Calculated properties

Within r²SCAN+rVV10//rev-vdW-DF2, the reaction CH2CHCH(CH2)O* + O* → CH2CCH(CH2)O* + OH* on Ir(100) (remark: the same calculation in rev-vdW-DF2 missed its lab check) is found to have an activation energy Ea (reference: reactants adsorbed separately) of 1.21 eV.